Calculations on monoclinic Al2CuLiSe2S2 in C2 with HSE06 yield an enthalpy of formation of -1.10 eV/atom. Calculations on trigonal Mn2ScCaGe2 in P-3m1 with LDA (remark: doubtful: it includes the strain energy of another functional's geometry) yield an enthalpy of formation of -0.27 eV/atom.